formula & case & functional & intrinsic atomic orbital charge on Ag [e] & intrinsic atomic orbital charge on the oxalate ligand [e] & mean intrinsic atomic orbital charge per water ligand [e] & intrinsic atomic orbital charge on the most positive H [e] \\
\hline
aqueous [Ag(C2HO4)(H2O)2] & distorted T-shaped, singlet, ligand bound by 1 carboxyl O, protonated at carboxyl O; ligand, in any protonation state: oxalate & ωB97M-V/SMD//B3LYP-D4 with no outer waters & 0.76 & -0.81 & 0.02 & 0.434 \\